hexagonal Pt₇Ge₃Si (space group P6̄m2, No. 187) by GAM -> density of states within about 0.4 eV of the Fermi level 0.399 states/eV per atom
monoclinic Y₄GeSe₃ (space group P2/c, No. 13), at the lattice parameters of Sc₄GeSe₃ by PBEsol -> density of states within about 0.4 eV of the Fermi level 0.292 states/eV per atom
tetragonal Mg₃CdSn₂S₆ (space group P4mm, No. 99) by rev-vdW-DF2 -> density of states within about 0.4 eV of the Fermi level 0.065 states/eV per atom
tetragonal vanadium(II) oxide (space group I4̄m2, No. 119) by rSCAN -> density of states within about 0.4 eV of the Fermi level 0.426 states/eV per atom, largest spin moment on one atom 1.879 μB
ε-cobalt metal (space group P4₁32, No. 213), -3.6% (001) biaxial strain, out-of-plane dimension fixed by PBEsol -> density of states within about 0.4 eV of the Fermi level 1.023 states/eV per atom, spin polarisation near the Fermi level -51.94 %, largest spin moment on one atom 1.661 μB, mean in-plane stress, positive in tension -23.91 GPa; vs experiment: unstrained Co (phase not stated): ordered moment 1.71 μB (for Co, spin moment, 3d plus 4s, neutron diffraction)
monoclinic Zn₃Sn₃Se₂Te₄ (space group C2/m, No. 12) by TM -> density of states within about 0.4 eV of the Fermi level 0.251 states/eV per atom
triclinic C₄N₅S₃ (space group P1̄, No. 2), uniaxially strained by -2% along [010] by r2SCAN+D3(BJ) -> density of states within about 0.4 eV of the Fermi level 0.185 states/eV per atom
tetragonal Ta₃Nb₄Fe (space group P4/mmm, No. 123), AFM, alternating (110) planes by mBEEF -> density of states within about 0.4 eV of the Fermi level 1.128 states/eV per atom, largest spin moment on one atom 1.655 μB
cubic NiAg₇ (space group Fm3̄m, No. 225) by HISS -> density of states within about 0.4 eV of the Fermi level 0.234 states/eV per atom
SrMnNiGa2 (space group C2) by r²SCAN -> density of states within about 0.4 eV of the Fermi level 0.567 states/eV per atom, spin polarisation near the Fermi level -9.74 %, largest spin moment on one atom 3.622 μB
tetragonal Sr₂Mg₂SiGe (space group P4mm, No. 99) by vdW-DF-cx -> density of states within about 0.4 eV of the Fermi level 0.158 states/eV per atom
monoclinic FePdSe₄ (space group P2₁/c, No. 14) by PBEsol -> density of states within about 0.4 eV of the Fermi level 0.637 states/eV per atom, shear modulus (Hill average) 58.17 GPa, Young's modulus (Hill average) 150.6 GPa, Poisson's ratio (Hill average) 0.295, longitudinal speed of sound in a polycrystal 5.099 km/s, transverse speed of sound in a polycrystal 2.752 km/s
monoclinic ZrMo₂SnSe₈ (space group P2/m, No. 10), at p = 4 GPa by r2SCAN+rVV10 -> density of states within about 0.4 eV of the Fermi level 0.360 states/eV per atom
WAg12 (space group Im-3) by PBEsol -> density of states within about 0.4 eV of the Fermi level 0.546 states/eV per atom
Zr2W3TiC6 (space group P4mm), +1% biaxial strain in the (100) plane by PBEsol -> density of states within about 0.4 eV of the Fermi level 0.374 states/eV per atom, energy relative to the unstrained cell 3.478 meV/atom, mean in-plane stress, positive in tension 5.414 GPa
orthorhombic RuIr₃O₈ (space group Immm, No. 71), (100) biaxial strain, ε = -1% by PBEsol -> density of states within about 0.4 eV of the Fermi level 0.460 states/eV per atom, energy relative to the unstrained cell 3.286 meV/atom, mean in-plane stress, positive in tension -4.833 GPa
Co6TiSi4 (space group P-6m2), at 2 GPa by PBEsol -> density of states within about 0.4 eV of the Fermi level 0.750 states/eV per atom
orthorhombic PbPd₆Bi (space group Cmmm, No. 65), ordered, space group Cmmm by vdW-DF2 -> density of states within about 0.4 eV of the Fermi level 0.450 states/eV per atom
monoclinic Pd₃Fe₇ (space group C2/m, No. 12), without spin polarization by HSEsol -> density of states within about 0.4 eV of the Fermi level 0.772 states/eV per atom
trigonal MoRuIrO₆ (space group P3̄m1, No. 164), P3̄m1 site ordering, fraction of unlike pairs = 33% by r²SCAN (remark: not the ground state) -> density of states within about 0.4 eV of the Fermi level 0.265 states/eV per atom, spin polarisation near the Fermi level -0.98 %, largest spin moment on one atom 1.742 μB, energy relative to the P3m1 order 2.125 meV/atom
tetragonal Sr₄Cr₂C (space group I4₁/amd, No. 141) by AM05 (remark: not the ground state) -> density of states within about 0.4 eV of the Fermi level 0.840 states/eV per atom, spin polarisation near the Fermi level 7.51 %, largest spin moment on one atom 4.937 μB
cubic arsenic dioxide (space group Im3̄m, No. 229) by LDA -> density of states within about 0.4 eV of the Fermi level 0.480 states/eV per atom
orthorhombic Sr₄Ru₂CoNiSi₄ (space group Aem2, No. 39) by r²SCAN -> density of states within about 0.4 eV of the Fermi level 0.608 states/eV per atom, energy relative to the I-42m order 9.812 meV/atom
orthorhombic Ba₂SrY₃Ag₃Sn₃ (space group Imm2, No. 44), (100) biaxial strain, ε = -2% by HSE06 -> density of states within about 0.4 eV of the Fermi level 0.416 states/eV per atom, energy relative to the unstrained cell 5.513 meV/atom, mean in-plane stress, positive in tension -1.579 GPa